Computed values

When IrCu (R-3m, rhombohedral) is calculated with PET-OMAD-S (machine-learned potential), the ΔHf is 0.08 eV per atom.
We ran DFT (r2SCAN) on SRO (SrRuO3) (Imma, orthorhombic) and found that its ΔHf is -2.05 eV per atom.
When PdNi3 (Cmmm) is calculated with DFT (PBEsol), the ΔHf is 0.06 eV per atom.
We ran DFT (PBE) on rutile (titanium dioxide) and found that its ΔHf is -3.04 eV per atom. Experimentally, it has a formation enthalpy of -942 kJ/mol (rutile, 298 K).
When Nb3VSe8 (P3m1, trigonal) is calculated with DFT (PBE) (remark: doubtful: it includes the strain energy of another functional's geometry), the ΔHf is -0.79 eV per atom.
When TaCoTi (P3m1) is calculated with RPBE (remark: doubtful: it includes the strain energy of another functional's geometry), the ΔHf is 0.07 eV per atom.
We ran DFT (PBE) on Mo5Al3 (I4/mcm, tetragonal) and found that its ΔHf is -0.15 eV per atom.
When ordered Hf0.75Ti0.25Se2 (C2/m, monoclinic) is calculated with PBE+D3(BJ), the ΔHf is -1.27 eV per atom.
We ran DFT (PBEsol) on Sb2GaP3 (P-6m2) and found that its ΔHf is 0.22 eV per atom.
When Ba2RuNbO6 (Pmmm, orthorhombic) is calculated with DFT (r2SCAN) (remark: doubtful: it includes the strain energy of another functional's geometry), the ΔHf is -2.63 eV per atom.
When Sr2HfTaO6 (I4/m, tetragonal) is calculated with AM05, the ΔHf is -3.22 eV per atom.
When Sn3PbSeS3 (Immm, orthorhombic) is calculated with DFT (r2SCAN), the ΔHf is -0.47 eV per atom.
We ran DFT (PBE) on V5Sb3P (P63/mcm) and found that its ΔHf is -0.12 eV per atom.
We ran AM05 on cubic perovskite lead metastannate and found that its ΔHf is -1.28 eV per atom.
When Ta5NbN6 (R3, rhombohedral) is calculated with MACE-MPA-0 (machine-learned potential) (remark: doubtful: it relaxed to a cell whose proportions differ from the given one's by over 8%), the ΔHf is -0.83 eV per atom.
We ran rVV10 on InAl2P3 (P3m1, trigonal) and found that its ΔHf is 0.12 eV per atom.
When Fe3AlB (Pm-3m, cubic) is calculated with DFT (PBE) (remark: doubtful: it includes the strain energy of another functional's geometry), the ΔHf is -0.12 eV per atom.
We ran DFT (LDA) on nickel germanide (NiGe) (F-43m, cubic) and found that its ΔHf is 0.38 eV per atom.
We ran r²SCAN+D3(BJ) on ZnIn2SiO6 (I4/m, tetragonal) and found that its ΔHf is -1.92 eV per atom.
When W2Re2Se7Te (Pm, monoclinic) is calculated with SevenNet-0 (machine-learned potential) (remark: doubtful: it includes the strain energy of another functional's geometry), the ΔHf is -0.42 eV per atom.
When MoReTe4 (P-6m2, hexagonal) is calculated with PW91 (remark: doubtful: it includes the strain energy of another functional's geometry), the ΔHf is 0.06 eV per atom.
When MgZn2O3 (Cm, monoclinic) (ordering with Cm symmetry, 44% of pairs unlike) is calculated with MACE-MPA-0+D3(BJ) (machine-learned potential), the ΔHf is -2.00 eV per atom.
When TiSiO4 (I-4) is calculated with DFT (LDA) (remark: doubtful: it includes the strain energy of another functional's geometry), the ΔHf is -3.09 eV per atom.
We ran DFT (PBE) on Y4CdAs4S (R3m) and found that its ΔHf is -0.95 eV per atom.